Computed values

With LDA, we obtain for Br on the Se site (BrSe) (site 4 of 4) in orthorhombic Ta$_{2}$NbMoSe$_{8}$ in No. 44 (1 of 16 replaced) (remark: doubtful: the cells may differ in a second way, such as a distortion that only some of them made, so their differences needn't come from the stated change) an average DOS within approximately ±0.4 eV of the Fermi level of 0.524 states/eV per atom.

With v2-sregTM, we obtain for a neutral Hf-on-Sb antisite in HfTiSb in P4/nmm (24-atom cell) an average DOS within approximately ±0.4 eV of the Fermi level of 0.805 states/eV per atom.

With SOGGA11, we obtain for tetragonal Ba$_{2}$Au$_{4}$Ga$_{3}$Sn in No. 115 an average DOS within approximately ±0.4 eV of the Fermi level of 0.474 states/eV per atom.

Calculations on a neutral Cu self-interstitial (Cu$_{i}$) in hexagonal CaY$_{2}$Cu$_{6}$ in No. 191 (27-atom simulation cell) with r²SCAN yield an average DOS within approximately ±0.4 eV of the Fermi level of 0.558 states/eV per atom.

Calculations on tetragonal VTaO$_{4}$ in No. 119 with HSE06 yield an average DOS within approximately ±0.4 eV of the Fermi level of 0.001 states/eV per atom and a largest atomic spin magnetic moment of 1.669 Bohr magnetons.

With HSE06, we obtain for La2HfZrPt2 in Ibam an average DOS within approximately ±0.4 eV of the Fermi level of 0.704 states/eV per atom.

Calculations on the neutral Ti vacancy (VTi) (site 2 of 4) in trigonal Ti$_{2}$SiMoC$_{4}$ in No. 156 (48-atom simulation cell) with r²SCAN (remark: doubtful: the average over energy may be far from the value at the Fermi level itself, and can even change the other way) yield an average DOS within approximately ±0.4 eV of the Fermi level of 0.384 states/eV per atom.

Calculations on a neutral N vacancy (next to 3 Nb and 3 Zr) in HfZrNb2N4 in P-6m2 (32-atom cell) with r²SCAN yield an average DOS within approximately ±0.4 eV of the Fermi level of 0.370 states/eV per atom.

With SCAN+rVV10, we obtain for orthorhombic Hf$_{2}$O in No. 58 an average DOS within approximately ±0.4 eV of the Fermi level of 0.342 states/eV per atom.

Calculations on rhombohedral Au$_{5}$Sn in No. 155 with HSE06 yield an average DOS within approximately ±0.4 eV of the Fermi level of 0.236 states/eV per atom.

Calculations on Ti3AlC in Pm-3m with MS-B86bl yield an average DOS within approximately ±0.4 eV of the Fermi level of 0.644 states/eV per atom.

Calculations on Zn on the Co site (ZnCo) in orthorhombic NbCoB$_{2}$ in No. 62 (1 of 8 replaced) with PBEsol yield an average DOS within approximately ±0.4 eV of the Fermi level of 0.514 states/eV per atom.